DFT results

DFT-r2SCAN predicts that tetragonal Zr10CoSb5 (space group No. 97) has a Co magnetic moment of 1.73 μ_B.